Crystal  Space group  observed  Functional  Result
LaSbOSe2  P21/m  -  HSE06  volume 25.0 Å³/atom
ZnIn2SnN4  I-42m  -  r2SCAN  volume 14.5 Å³/atom
YFeO3 (YFO)  P63cm  YFeO3 (perovskite, Pnma): density = 5.667 g/cm³ (from unit-cell volume)  r2SCAN+U  density 5.11 g/cm³; energy above competing phases 25 meV/atom
V2O5 (vanadia)  I41  V2O5 (Pmmn): density = 3.4 g/cm³ (given as relative density), cohesive energy = 5.68 eV per atom (atomization enthalpy at 298 K, from measured heats, thermochemical cycle)  r2SCAN  density 1.80 g/cm³; cohesive energy 5.77 eV/atom
ZrOTe  P4/nmm  -  r2SCAN  energy of formation -2.37 eV/atom
Zr2TiB6  P6/mmm  -  r2SCAN  bulk modulus 246 GPa
MgPt(CN)2  I4/mmm  -  r2SCAN  volume 16.0 Å³/atom
cubic Na3SbSe4  I-43m  -  HSE06  theoretical band gap 1.93 eV
Mg2FeOsO6  R3  -  r2SCAN  self-consistent bound on the energy product in r2SCAN 10 kJ/m³; magnetisation μ0M in r2SCAN 0.22 T
Sr5CaPb3  P4/nmm  -  r2SCAN  density 4.79 g/cm³; energy above competing phases 43 meV/atom; cohesive energy 2.86 eV/atom
Na2FeCl2F4  C2/m  -  r2SCAN+U  net moment 0.00 μB/atom
Al2(BO3)F3  R32  -  r2SCAN  net moment 0.00 μB/atom
Ni3Zr4S8  P3m1  -  r2SCAN  shear modulus 52 GPa; Young's modulus 131 GPa
Mg3Be2Zr2N6  R-3m  -  HSE06  theoretical band gap 2.14 eV
TlBiF6  Fm-3m  -  HSE06  energy of formation -1.98 eV/atom
Zr2I3Br3  P-62m  -  r2SCAN  energy of formation -1.37 eV/atom